Calculated properties

crystal, space group, case, method, remark, result
surface reaction Al(CH3)2ClF_ads → Al(CH3)ClF_ads + CH3_ads at the Al/Ir-terminated (110) surface of IrAl, -, -, harmonic transition-state theory on rev-vdW-DF2, "this method missed its lab check on barriers; the saddle has no imaginary mode on a rigid slab; the barrier may be too low, as DFT didn't follow the whole path", "log10 of the forward rate constant in s⁻¹ at 200 °C 12.8; log10 of the forward rate constant in s⁻¹ at 300 °C 12.8; log10 of the forward rate constant in s⁻¹ at 400 °C 12.7; log10 of the site-normalized backward rate constant in s⁻¹ at unit coverages, 300 °C 5.6"
D022 Ni3Ta, -, relaxed using the r2SCAN functional, LAK + Boltzmann transport with a constant relaxation time, the same calculation in r2SCAN missed its lab check on Hall coefficients for a constant mean free path, "ordinary RH at 295 K (H ∥ a, low-field limit, negative if electron-like) 1.77 ×10⁻¹⁰ m³/C; ordinary part of the weak-field Hall coefficient at 295 K for H//c (RH < 0 if electron-like) 3.41 ×10⁻¹⁰ m³/C; direction-averaged ordinary low-field Hall coefficient RH at 295 K (negative for electrons) 2.32 ×10⁻¹⁰ m³/C"
ZB AlN containing 12.5% calcium and 12.5% germanium (cation basis), -, "relaxed lattice parameters and positions (zero stress), one Al36Ca6Ge6N48 SQS, no configurational averaging", r2SCAN+rVV10, -, effective coordination of Al atoms 3.9; average bond distance of Al to its bonded neighbors 1.900 Å; effective coordination of Ge atoms 3.9; average bond distance of Ge to its bonded neighbors 1.881 Å; effective coordination of Ca atoms 4.0; average bond distance of Ca to its bonded neighbors 2.236 Å
CHNH adsorbed on Al-terminated γ-TiAl(110), -, -, RPBE//rev-vdW-DF2, the same calculation in rev-vdW-DF2 missed its lab check, "E_form (ref. CH4(g), NH3(g), H2(g)) 1.87 eV"
monoclinic HfO2, "P21/c, monoclinic", "Mn substituting for Hf, spin magnetic moments of 4 and 3 μB in charge states +1 and 0, respectively", HSE06 hybrid DFT, the spin is unsure; the host also self-traps holes; such energies were too low in their lab check, "vertical optical ionization energy, hole to the valence band, initial charge state +1 1.73 eV"
the reaction CH2CCHCH* + O* → CHCHCCH* + OH* on Ru(10-15), -, -, harmonic transition-state theory on rev-vdW-DF2, this method missed its lab check on barriers, "log10 of the forward rate constant in site⁻¹ s⁻¹ at 200 °C and unit coverages 0.2; log10 of the forward rate constant in site⁻¹ s⁻¹ at 300 °C and unit coverages 2.4; log10 of the forward rate constant in site⁻¹ s⁻¹ at 400 °C and unit coverages 4.0; log10 of the site-normalized backward rate constant in s⁻¹ at unit coverages, 300 °C 2.6"
gaseous Ru(tBu-dad), -, "name: (1,4-di-tert-butyl-1,4-diazabutadiene)ruthenium", ωB97M-V//ωB97X-D3(BJ), not checked against measurements; a ground state's spin is unsure; spin-contaminated, IP_vert 5.44 eV
SiCl2 on Mo(110), -, -, rev-vdW-DF2, this method missed its lab check, "adsorption energy ΔE_ads (exothermic negative) -3.06 eV; E_form (ref. HCl(g), SiH4(g), H2(g)) -3.26 eV"
polar o-phase (Pca21) ZrO2 (011) film with 8 layers of metal ions and vacuum on both sides, -, "polar axis: c, surface substitution: one O by 2 F, substitutions per face: 3, cell area: 38 Å²", PBEsol on r2SCAN+rVV10 geometries, "not checked against measurements; includes the effect of the field from its faces' net charge; rough, as the bare film leaves this phase", "formation energy of the F-substituted slab from the clean slab and HF with loss of H2O, per O replaced by 2 F (negative if favourable) -1.411 eV"
zincblende GeSi, "F-43m, cubic", "C at an interstitial site, an ordered alloy, charge -1, Cs symmetry, local vibrational mode: the 3rd highest of 3, mostly of atoms other than the defect's C", r2SCAN meta-GGA, -, harmonic isotope shift ν(¹³C) − ν(¹²C) for substitution of the defect C atom -0.7 1/cm
bixbyite In2O3, Ia-3, "Cu on In's site, S6-symmetric In site, charge +2, no free-carrier scattering, 1e20 defects/cm³", HSE06 (partly with r2SCAN force constants) + T-matrix and Boltzmann transport, the same calculation in r2SCAN missed its lab check on dopants that give free carriers; the defect's scattering is probably a little low, mode-averaged phonon-defect scattering rate at ν = 0.5 THz 0.044 ns⁻¹; mode-averaged phonon-defect scattering rate at ν = 1 THz 0.57 ns⁻¹; mode-averaged phonon-defect scattering rate at ν = 1.5 THz 2.3 ns⁻¹; mode-averaged phonon-defect scattering rate at ν = 2 THz 6.1 ns⁻¹; mode-averaged phonon-defect scattering rate at ν = 3 THz 37 ns⁻¹; mode-averaged phonon-defect scattering rate at ν = 4 THz 65 ns⁻¹
aqueous-phase deprotonation reaction [Ru(NH2OH)(H2O)5]²⁺ → [Ru(NH2OH)(OH)(H2O)4]⁺ + H⁺, -, "ligand, in any protonation state: hydroxylamine", ωB97M-V/SMD//B3LYP-D4 with 12 explicit outer waters, this method missed its lab check; the method's mean absolute error on like measurements is 1.6 log units, pKa (25 °C) 7.5; ΔG°_rxn(25 °C) 42.9 kJ mol⁻¹